DFT results

[MACE-MPA-0 (machine-learned potential)] PbHfO₃ (lead hafnium oxide) [P4mm]: energy difference ΔE with respect to the Pm-3m phase = -22.30 meV atom⁻¹